DFT results

When the reaction O-H* + MoCl5 → O-MoCl4* + HCl at a full inhibitor layer of ethanol (bound by EtOH + OH* → C2H5O* + H2O; 3.4 per nm²) on non-crystalline SiO2 with 4.1 surface OH groups per square nanometer (in-plane cell area 1.45 nm²) is calculated with optB88-vdW//r2SCAN+rVV10 (remark: not checked against measurements; one patch of a glass that a learned potential made; the slab has a lower form), the apparent barrier (transition state vs. separated reactants) is 1.04 eV, the energy barrier with respect to the adsorbed state is 1.90 eV and the ETS(inhibited) − ETS(uninhibited), each at its best site is 1.66 eV.